Calculated properties

crystal; symmetry; system; theory; result
Ag2CdGeSe3Te; #8; +1% [100] uniaxial strain, lateral dimensions fixed; SOGGA; calculated E_gap 0.00 eV
Mg2Cu2Si3; C2/m; -; r2SCAN; average volume per atom 15.1 A^3/atom